{"compound": "Ir2GeSb", "space_group": "#11", "method": "r2SCAN", "bulk modulus [GPa]": 178}
{"compound": "Sn2Ti6C", "space_group": "#225", "method": "r2SCAN", "bulk modulus [GPa]": 141}